Computed values

Calculations on NaSr2NSe in P4/mmm with DFT (PBEsol) yield a polycrystalline shear modulus in the Voigt-Reuss-Hill approximation of 34.49 GPa, a Hill Young's modulus EH of 83.26 GPa, a c11 of 111.3 GPa, a c12 of 23.90 GPa, a c13 of 15.98 GPa and a c33 of 94.47 GPa.

With DFT (PBEsol), we obtain for AuCuRb₂C₄ in Pmmm, #47 a polycrystalline shear modulus in the Voigt-Reuss-Hill approximation of 14.62 GPa, a Hill Young's modulus EH of 38.03 GPa, an ω_max(Γ) of the simulation cell of 2024 cm-1, a RbCuC₂–RbAuC₂ mixing energy (P42/mmc endmembers as reference) of -0.022 meV atom⁻¹, a Poisson's ratio (Voigt–Reuss–Hill average) of 0.301 and a longitudinal acoustic velocity (polycrystalline average) of 3.610 km/s.

Calculations on Al₂CO (aluminum monoxycarbide) in I-42d, #122 with PET-OMAD-S (machine-learned potential) yield a polycrystalline shear modulus in the Voigt-Reuss-Hill approximation of 74.11 GPa, a Hill Young's modulus EH of 192.2 GPa, a c11 of 195.4 GPa, a c12 of 143.8 GPa, a c13 of 121.9 GPa and a c33 of 255.8 GPa.

With PET-MAD-S 1.6 (machine-learned potential), we obtain for Ga₃Ru₂La in P6/mmm, #191 a polycrystalline shear modulus in the Voigt-Reuss-Hill approximation of 50.42 GPa, a Hill Young's modulus EH of 132.0 GPa, a c11 of 148.9 GPa, a c12 of 73.95 GPa, a c13 of 98.76 GPa and a c33 of 239.9 GPa.

Calculations on LiInC in F-43m with PET-OMat-S+D3(BJ) (machine-learned potential) yield a polycrystalline shear modulus in the Voigt-Reuss-Hill approximation of 69.40 GPa, a Hill Young's modulus EH of 166.0 GPa, a c11 of 218.5 GPa, a c12 of 27.12 GPa, a c44 of 55.84 GPa and a Poisson's ratio (Voigt–Reuss–Hill average) of 0.196.

With PET-OMAD-S (machine-learned potential), we obtain for AuAgTe4 in P2/c a polycrystalline shear modulus in the Voigt-Reuss-Hill approximation of 19.26 GPa, a Hill Young's modulus EH of 48.34 GPa, a Poisson's ratio (Voigt–Reuss–Hill average) of 0.255, a longitudinal acoustic velocity (polycrystalline average) of 2.619 km/s, a polycrystalline transverse sound velocity of 1.502 km/s and a Debye temperature derived from elastic moduli of 166.8 K.

With PET-OMat-S (machine-learned potential), we obtain for Cd₂Ba in P6/mmm, #191 (remark: doubtful: it relaxed to a cell whose proportions differ from the given one's by over 8%) a polycrystalline shear modulus in the Voigt-Reuss-Hill approximation of 8.38 GPa, a Hill Young's modulus EH of 22.58 GPa, a c11 of 41.30 GPa, a c12 of 28.40 GPa, a c13 of 16.06 GPa and a c33 of 28.31 GPa.

Calculations on Co₆MoTi in P4/mmm, #123 with PET-OMat-S (machine-learned potential) yield a polycrystalline shear modulus in the Voigt-Reuss-Hill approximation of 115.8 GPa, a Hill Young's modulus EH of 292.0 GPa, a c11 of 299.8 GPa, a c12 of 161.6 GPa, a c13 of 155.1 GPa and a c33 of 293.2 GPa.

With PET-OMat-S (machine-learned potential), we obtain for Sr2PtAuN in P4/mmm a polycrystalline shear modulus in the Voigt-Reuss-Hill approximation of 28.86 GPa, a Hill Young's modulus EH of 75.51 GPa, a c11 of 97.27 GPa, a c12 of 23.77 GPa, a c13 of 43.18 GPa and a c33 of 236.2 GPa.

Calculations on W₂YLaN₆ in Amm2, #38 with DFT (PBEsol) yield a polycrystalline shear modulus in the Voigt-Reuss-Hill approximation of 65.97 GPa, a Hill Young's modulus EH of 171.9 GPa, an ω_max(Γ) of the simulation cell of 949.9 cm-1, an YWN₃–LaWN₃ mixing energy (Cmcm endmembers as reference) of 16.89 meV atom⁻¹, a Poisson's ratio (Voigt–Reuss–Hill average) of 0.303 and a longitudinal acoustic velocity (polycrystalline average) of 5.409 km/s.

With PET-MAD-S 1.6 (machine-learned potential), we obtain for AuAt in F-43m, #216 a polycrystalline shear modulus in the Voigt-Reuss-Hill approximation of 5.36 GPa, a Hill Young's modulus EH of 15.33 GPa, a c11 of 40.26 GPa, a c12 of 35.25 GPa, a c44 of 8.86 GPa and a Poisson's ratio (Voigt–Reuss–Hill average) of 0.431.

Calculations on InSc₂YN₄ in Pmmm, #47 with PET-OMat-S (machine-learned potential) yield a polycrystalline shear modulus in the Voigt-Reuss-Hill approximation of 107.2 GPa, a Hill Young's modulus EH of 265.9 GPa, a Poisson's ratio (Voigt–Reuss–Hill average) of 0.240, a longitudinal acoustic velocity (polycrystalline average) of 7.419 km/s, a polycrystalline transverse sound velocity of 4.341 km/s and a Debye temperature derived from elastic moduli of 613.4 K.

Calculations on CuHg2GaTe4 in I-42m with DFT (PBEsol) yield a polycrystalline shear modulus in the Voigt-Reuss-Hill approximation of 18.72 GPa, a Hill Young's modulus EH of 49.74 GPa, a c11 of 62.78 GPa, a c12 of 40.29 GPa, a c13 of 40.91 GPa and a c33 of 65.10 GPa.

Calculations on Mg₄CdS₄Se in I-4m2, #119 with SevenNet-0 (machine-learned potential) yield a polycrystalline shear modulus in the Voigt-Reuss-Hill approximation of 19.20 GPa, a Hill Young's modulus EH of 51.27 GPa, a c11 of 83.39 GPa, a c12 of 27.77 GPa, a c13 of 44.40 GPa and a c33 of 66.67 GPa.

Calculations on In₄P₂AsSb in P3m1, #156 with DFT (PBEsol) yield a polycrystalline shear modulus in the Voigt-Reuss-Hill approximation of 24.38 GPa, a Hill Young's modulus EH of 63.80 GPa, a c11 of 89.17 GPa, a c12 of 43.36 GPa, a c13 of 31.45 GPa and a c33 of 109.1 GPa.

Calculations on Ta₄ZrHf₃N₄ in I4mm, #107 with PET-OMat-S (machine-learned potential) yield a polycrystalline shear modulus in the Voigt-Reuss-Hill approximation of 103.5 GPa, a Hill Young's modulus EH of 267.0 GPa, an ω_max(Γ) of the simulation cell of 559.0 cm-1, a ZrTaN–HfTaN mixing energy (P4/nmm endmembers as reference) of 1.012 meV atom⁻¹, a Poisson's ratio (Voigt–Reuss–Hill average) of 0.290 and a longitudinal acoustic velocity (polycrystalline average) of 5.065 km/s.

Calculations on Al₄TaSc in F-43m, #216 with PET-OMat-S (machine-learned potential) yield a polycrystalline shear modulus in the Voigt-Reuss-Hill approximation of 87.33 GPa, a Hill Young's modulus EH of 209.3 GPa, a c11 of 240.4 GPa, a c12 of 53.27 GPa, a c44 of 83.39 GPa and a Poisson's ratio (Voigt–Reuss–Hill average) of 0.198.

Calculations on NaZnAsO4 in I-4 with SevenNet-l3i5 (machine-learned potential) yield a polycrystalline shear modulus in the Voigt-Reuss-Hill approximation of 16.53 GPa, a Hill Young's modulus EH of 43.20 GPa, a c11 of 66.10 GPa, a c12 of 30.77 GPa, a c13 of 31.84 GPa and a c33 of 35.42 GPa.

Calculations on La₂MgN₂ in I4/mmm, #139 with PET-MAD-S 1.6 (machine-learned potential) yield a polycrystalline shear modulus in the Voigt-Reuss-Hill approximation of 56.09 GPa, a Hill Young's modulus EH of 139.8 GPa, a c11 of 166.0 GPa, a c12 of 73.46 GPa, a c13 of 57.88 GPa and a c33 of 126.2 GPa.

With PET-OMAD-S+D3(BJ) (machine-learned potential), we obtain for HgK₂SiS₂Se₂ in C2, #5 a polycrystalline shear modulus in the Voigt-Reuss-Hill approximation of 17.39 GPa, a Hill Young's modulus EH of 45.00 GPa, a Poisson's ratio (Voigt–Reuss–Hill average) of 0.294, a longitudinal acoustic velocity (polycrystalline average) of 3.600 km/s, a polycrystalline transverse sound velocity of 1.945 km/s and a Debye temperature derived from elastic moduli of 224.4 K.

With PET-OMat-S (machine-learned potential), we obtain for InCu₂Au₃ in P-6m2, #187 a polycrystalline shear modulus in the Voigt-Reuss-Hill approximation of 18.16 GPa, a Hill Young's modulus EH of 51.52 GPa, a c11 of 109.9 GPa, a c12 of 94.08 GPa, a c13 of 99.53 GPa and a c33 of 163.2 GPa.

Calculations on BaPAs in P2₁/m, #11 with DFT (PBEsol) yield a polycrystalline shear modulus in the Voigt-Reuss-Hill approximation of 21.48 GPa, a Hill Young's modulus EH of 55.15 GPa, a Poisson's ratio (Voigt–Reuss–Hill average) of 0.284, a longitudinal acoustic velocity (polycrystalline average) of 3.712 km/s, a polycrystalline transverse sound velocity of 2.039 km/s and a Debye temperature derived from elastic moduli of 228.3 K.

Calculations on AlInCu₂TeSe₃ in P1, #1 with MACE-MPA-0+D3(BJ) (machine-learned potential) yield a polycrystalline shear modulus in the Voigt-Reuss-Hill approximation of 20.96 GPa, a Hill Young's modulus EH of 56.39 GPa, a Poisson's ratio (Voigt–Reuss–Hill average) of 0.345, a longitudinal acoustic velocity (polycrystalline average) of 4.037 km/s, a polycrystalline transverse sound velocity of 1.964 km/s and a Debye temperature derived from elastic moduli of 227.2 K.

With PET-MAD-S 1.6+D3(BJ) (machine-learned potential), we obtain for BeHgS2 in P-4m2 a polycrystalline shear modulus in the Voigt-Reuss-Hill approximation of 32.67 GPa, a Hill Young's modulus EH of 86.07 GPa, a c11 of 126.4 GPa, a c12 of 36.10 GPa, a c13 of 65.73 GPa and a c33 of 122.5 GPa.